Calculated properties

K1 La1 O4 Tc1 (#129) / r2SCANh / r²SCANh bandgap E_g: 2.29 eV / r²SCANh direct–fundamental gap difference: 0.00 eV